Computed values

Mg2CoCuSb2 (space group No. 115); r2SCAN+rVV10; ΔEf -0.2 eV atom⁻¹